zinc oxide, Pt atom occupying a Zn lattice site (Pt_Zn), charge +1, spin 1/2, about Cs symmetry, nucleus: Zn with 4 O at 1.95 to 2.03 Å, 3.07 Å from the atom with the most spin by hybrid DFT (HSE06) → C_Q(⁶⁷Zn) 18.9 MHz, η_Q 0.23, integrated spin magnetization in the atom's Voronoi volume 0.000 electrons, integrated s spin density inside the atomic PAW sphere -0.001 electrons, integrated p spin density inside the atomic PAW sphere -0.001 electrons, d-projected spin magnetization within the atom's PAW sphere 0.001 electrons